First-principles data

Formula	System	Functional	Shortest O–Ga bond length at the defect (72-site supercell, single k-point) [Å]	Shortest F–Ga bond length at the defect (72-site supercell, single k-point) [Å]
GaN	complex formed by an interstitial fluorine atom and oxygen substituting for nitrogen, q = 0, point group Cs	PBEsol at r2SCAN's lattice	1.870	1.920